DFT results

Compound, Symmetry, Theory, Result
FrCu2Cl3, No. 63, r2SCAN+rVV10, hole mass along the a-axis 5.9 m0; hole effective mass along [010] 6.2 m0; effective mass of holes in the c direction 6.3 m0
Ba4In2Te2S5, P4/mbm, r2SCAN+rVV10, hole eff. mass (ab plane) 0.67 m0; effective mass of holes in the c direction 1.9 m0
LaYCu2O2S2, No. 99, r2SCAN meta-GGA, hole eff. mass (ab plane) 0.90 m0; effective mass of holes in the c direction 4.0 m0
C12H10Li2O6, No. 15, r2SCAN+rVV10, effective mass of holes in the c direction 1.8 m0; hole effective mass along [010] 2.0 m0
CsNaZnH4, P21/m, r2SCAN meta-GGA, effective mass of holes in the c direction 1.0 m0; hole effective mass along [010] 1.6 m0; hole effective mass along a* 7.5 m0
Na3MnNp2Se6, No. 12, r2SCAN+rVV10, hole effective mass along [010] 1.8 m0; hole mass along the a-axis 1.8 m0; m_h* (⊥ ab plane) 21 m0
Cs2PbTeSe, No. 11, r2SCAN+rVV10, hole effective mass along [010] 0.46 m0; hole effective mass at 14° from the a axis 3.3 m0; valence-band hole effective mass at an angle of 14° to the reciprocal axis c* 5.2 m0
Ba3SrZn2W2O12, No. 160, r2SCAN meta-GGA, hole eff. mass (ab plane) 0.93 m0; effective mass of holes in the c direction 0.94 m0